DFT results

r2SCAN meta-GGA run on ScInGaAlAs4 (Pm) finished: average distance d_avg from In to the 4 nearest atoms = 2.641 Å, average distance d_avg from Sc to the 4 nearest atoms = 2.617 Å
rVV10 run on RuC4O4 (Ibam), P-on-O substitution (site 1 of 2), 1 in 16 finished: substitution energy E_sub = 4.83 eV